- bare CoSi2(111), ending in a Si-Co-Si trilayer, Nb atom (in Cl3Nb; bonded to 3 Cl, and to 4 Si and 3 Co of the surface) of reacted NbCl5 (split into Cl3Nb (on Co and Si) and 2 × Cl (on Si)), coverage 0.91 per nm²: RPBE ΔSCF on r2SCAN+rVV10 geometries (remark: not checked against measurements; other products may be lower; less sure for a transition metal in a compound) Nb 3d5/2 BE shift from Nb with 5 bonded Cl neighbors in NbCl5 vapor (WF of the adsorbate-free surface added) -5.44 eV